Computed values

perovskite (SrTiO3)_8 containing 4 substitutional Ca at Sr positions, epitaxial (001) film, in-plane biaxial strain of -1%, single quasirandom supercell in space group Pm, a ≤ b in pseudocubic notation by DFT-PBEsol (remark: not checked against measurements; the perovskite cell's tilts and polarity may come from its cation order; for one orientation of the dopants) => average cation–anion–cation bond angle between linked octahedra 160.5 deg, greatest deviation of any interaxial angle from 90° 0.1 deg
TbScO3 in its perovskite form, relaxed to zero stress, Pnma symmetry, referred to the pseudocubic cell with a ≤ b ≤ c by DFT-PBEsol (remark: not checked against measurements) => average cation–anion–cation bond angle between linked octahedra 140.3 deg, greatest deviation of any interaxial angle from 90° 3.0 deg